{"formula": "Σ79 (10 7 3)[-111] symmetric tilt grain boundary in bcc Mo", "xc": "RPBE", "remark": "the same calculation in r2SCAN missed its lab check", "GB energy [J/m2]": 1.889}
{"formula": "Σ3 (112)[1-10] symmetric tilt grain boundary in diamond-cubic Ge", "xc": "PBEsol", "remark": "not checked against measurements", "GB energy [J/m2]": 0.314}
{"formula": "symmetric [1-210] tilt GB on the (10-17) plane in hcp Ru", "xc": "PBEsol", "remark": "the same calculation in r2SCAN missed its lab check", "GB energy [J/m2]": 1.858}
{"formula": "Σ77 (8-23)[11-2] symmetric tilt grain boundary in fcc Al", "xc": "PBEsol", "remark": "the same calculation in r2SCAN missed its lab check", "GB energy [J/m2]": 0.485}
{"formula": "[010](501) symmetric tilt grain boundary in C11b-type WSi2", "xc": "RPBE", "remark": "not checked against measurements", "GB energy [J/m2]": 1.392}
{"formula": "(32-52) twin-matrix interface in HCP hafnium", "xc": "r²SCAN", "remark": "this method missed its lab check; a lower structure may exist; may depend on the cell's size", "GB energy [J/m2]": 0.942, "V_exc per unit area [Å]": 0.02}
{"formula": "Σ17 (334)[1-10] symmetric tilt grain boundary in CsCl-type NiAl", "xc": "r²SCAN", "remark": "not checked against measurements", "GB energy [J/m2]": 1.107, "V_exc per unit area [Å]": 0.36}
{"formula": "(021)-twin boundary in MnP-prototype NiSi", "xc": "RPBE", "remark": "not checked against measurements", "GB energy [J/m2]": 1.045}
{"formula": "(20-23)[1-210] symmetrical tilt boundary in hexagonal close-packed titanium", "xc": "r²SCAN", "remark": "this method missed its lab check", "GB energy [J/m2]": 0.677, "V_exc per unit area [Å]": 0.05}
{"formula": "Σ77 (8-23)[11-2] symmetric tilt grain boundary in CsCl-type RuAl", "xc": "r²SCAN", "remark": "not checked against measurements", "GB energy [J/m2]": 1.832, "V_exc per unit area [Å]": 0.31}
{"formula": "asymmetric 45° (-3 0 -1)/(5 -3 4) GB in C11b-MoSi2", "xc": "r²SCAN", "remark": "not checked against measurements", "GB energy [J/m2]": 2.04}
{"formula": "Σ81 (778)[1-10] symmetric tilt grain boundary in bcc W", "xc": "RPBE", "remark": "the same calculation in r2SCAN missed its lab check", "GB energy [J/m2]": 2.382}
{"formula": "Σ39 (111) twist grain boundary in fcc Rh", "xc": "r²SCAN", "remark": "this method missed its lab check", "GB energy [J/m2]": 0.673, "V_exc per unit area [Å]": 0.11}
{"formula": "Σ53 (950)[001] symmetric tilt grain boundary in bcc Ta", "xc": "RPBE", "remark": "the same calculation in r2SCAN missed its lab check; may depend on the cell's size", "GB energy [J/m2]": 1.410}
{"formula": "(201) twin boundary in monoclinic HfO2", "xc": "r²SCAN", "remark": "not checked against measurements", "GB energy [J/m2]": 1.591, "grain boundary expansion (excess volume per unit area) [Å]": 0.43}
{"formula": "Σ3 asymmetric tilt grain boundary with (22-1) and (001) boundary planes about the [1-10] axis in CsCl-type RhAl", "xc": "r²SCAN", "remark": "not checked against measurements", "GB energy [J/m2]": 1.268, "V_exc per unit area [Å]": 0.35}